Simulation summary

H2 adsorbed on a-HfO2 (6.7 OH/nm²) bearing O-Ru(EtCp)* formed by O-H* + Ru(EtCp)(dmpd) → O-Ru(EtCp)* + Hdmpd (simulation cell cross-section 1.19 nm²) was studied in optB88-vdW//r²SCAN+rVV10 (remark: not checked against measurements; one patch of a glass that a learned potential made; the reference surface relaxed to a lower form), where its molecular adsorption energy, E(surface + molecule) − E(surface) − E(molecule) equals -0.15 eV.
Within rev-vdW-DF2//r²SCAN+rVV10, trihydrido(trimethylamine)aluminium adsorbed on a full inhibitor layer of butanethiol (bound by BuSH → C4H9S* + ½ H2; 5.6 per nm²) on pristine (100) surface of TiN (simulation cell cross-section 1.78 nm²) (remark: not checked against measurements; the reference layer relaxed to a lower form) is found to have a molecular adsorption energy, E(surface + molecule) − E(surface) − E(molecule) of -0.26 eV.
Within rev-vdW-DF2//r²SCAN+rVV10, dicarbonyl(cyclopentadienyl)cobalt adsorbed on a full inhibitor layer of aniline (bound by aniline → C6H6N* + ½ H2; 5.4 per nm²) on bare Cu(111) surface (simulation cell cross-section 1.48 nm²) (remark: not checked against measurements) is found to have a molecular adsorption energy, E(surface + molecule) − E(surface) − E(molecule) of -0.36 eV.
Tetrakis(dimethylamido)hafnium adsorbed on bare tetragonal W2N(001), of the β-Mo2N type (1.46 nm² cell) was studied in optB88-vdW//r²SCAN+rVV10 (remark: not checked against measurements; its electronic state is in doubt; the slab has a lower form), where its molecular adsorption energy, E(surface + molecule) − E(surface) − E(molecule) equals -4.13 eV.
HfCl4 adsorbed on a full inhibitor layer of aniline (bound by aniline → C6H6N* + ½ H2; 3.0 per nm²) on bare Rh(111) surface (simulation cell cross-section 0.99 nm²) was studied in r²SCAN+rVV10 (remark: not checked against measurements; r2SCAN+rVV10's magnetism here may be an artefact), where its molecular adsorption energy, E(surface + molecule) − E(surface) − E(molecule) equals -1.06 eV.
Within rev-vdW-DF2//r²SCAN+rVV10, MoCl5 adsorbed on a full inhibitor layer of (dimethylamino)dimethyl(octyl)silane (bound by SiMe2(nOct)(NMe2) + H* → SiC10H23* + C2H7N; 2.8 per nm²), less one molecule per cell, on amorphous SiO2 with 4.1 OH/nm² (simulation cell cross-section 1.45 nm²) (remark: not checked against measurements; a better pose may have been missed; one patch of a glass that a learned potential made; the reference layer relaxed to a lower form; the slab has a lower form) is found to have a molecular adsorption energy, E(surface + molecule) − E(surface) − E(molecule) of -0.61 eV.
MoO2Cl2 adsorbed on a full inhibitor layer of trimethoxy(phenyl)silane (bound by SiPh(OMe)3 + H* → SiC8H11O2* + CH4O; 1.8 per nm²), less one molecule per cell, on amorphous Al2O3 with 7.2 OH per nm² (1.11 nm² cell) was studied in optB88-vdW//r²SCAN+rVV10 (remark: not checked against measurements; includes a rearrangement of the surface; one patch of a glass that a learned potential made; the slab has a lower form), where its molecular adsorption energy, E(surface + molecule) − E(surface) − E(molecule) equals -1.37 eV.
Bis(cyclopentadienyl)ruthenium adsorbed on bare Co(0001) surface (simulation cell cross-section 0.84 nm²) was studied in RPBE//r²SCAN+rVV10 (remark: not checked against measurements; crowded by its periodic images; the adsorbed molecule has a nearly broken bond), where its molecular adsorption energy, E(surface + molecule) − E(surface) − E(molecule) equals 1.04 eV.